Task: estimate the DFT (PBEsol) result for Sr3PbH2 [Cmcm] (on the lattice of Ca3PbH2).
Answer: shear modulus (VRH average) 20.31 GPa, VRH-averaged elastic modulus E 54.58 GPa, polycrystalline Poisson's ratio ν (Hill average) 0.344, longitudinal wave speed cL in a polycrystal 3.758 km s⁻¹, aggregate shear-wave velocity VS 1.833 km s⁻¹ and Debye temperature from elastic constants 220.1 K

Q: What does G0W0+BSE give for Cd1 K2 O4 Ti1 [I-4] (shear strain of +3.38% between the [001] and [110] directions)?
A: The ground-state direct-exciton binding energy is 0.759 eV, the photon energy of the first optically allowed exciton resonance is 4.275 eV and the index of refraction n at a wavelength of 589 nm accounting for electron-hole attraction is 1.941.